With WC, we obtain for Mg2HfZrRh2Ga2 (Fmm2) (remark: doubtful: it includes the strain energy of another functional's geometry) an energy measured from that of the P-4m2 ordering with an unlike-pair fraction of 100% of 29.33 meV/atom.
Calculations on ordered Hf0.5Ti0.5NiCuIn (P-4m2) (P-4m2 ordered phase, 33% dissimilar pairs) with BEEF-vdW (remark: doubtful: it includes the strain energy of another functional's geometry) yield an energy measured from that of the P-4m2 ordering with an unlike-pair fraction of 100% of 59.91 meV/atom.
Calculations on Mn2IrRh2PtAl2 (P-4m2) (P-4m2 ordered phase, 33% dissimilar pairs) with HSE06 (remark: doubtful: it includes the strain energy of another functional's geometry) yield an energy measured from that of the P-4m2 ordering with an unlike-pair fraction of 100% of 15.33 meV/atom.
Calculations on Mn2IrCo2CuAl2 (P-4m2) (P-4m2 ordered phase, 67% dissimilar pairs) with r²SCAN (remark: doubtful: it includes the strain energy of another functional's geometry) yield an energy measured from that of the P-4m2 ordering with an unlike-pair fraction of 100% of 3.691 meV/atom.
With r²SCAN+rVV10, we obtain for Ti2Ru2CoCuAl2 (P-4m2) (P-4m2 ordered phase, 33% dissimilar pairs) (remark: doubtful) an energy measured from that of the P-4m2 ordering with an unlike-pair fraction of 100% of -27.89 meV/atom.
Calculations on Ti2FeIr2CuGa2 (I-4) with optPBE-vdW (remark: doubtful: it includes the strain energy of another functional's geometry) yield an energy measured from that of the P-4m2 ordering with an unlike-pair fraction of 100% of 29.91 meV/atom.